First-principles data

1. Mg2Sn3O8 (space group P63mc): r2SCANh static ε$_{r}$ 8.8
2. Mg2Cd3Se5 (space group I-4m2): DFT-r2SCAN static ε$_{r}$ 8.5
3. Bi24Nb2O41 (space group P222): DFT-r2SCAN static ε$_{r}$ 55.4
4. MgZn$_{2}$P$_{2}$ (space group P$\bar{3}$m1): DFT-r2SCAN static ε$_{r}$ 25.5